DFT results

* AlZnMg14 in Amm2, #38: DFT-r2SCAN ρλ along the worst axis 13.5 ×10⁻¹⁶ Ω m²
* HoCuGe in P63mc: DFT-r2SCAN ρλ along the worst axis 125 ×10⁻¹⁶ Ω m²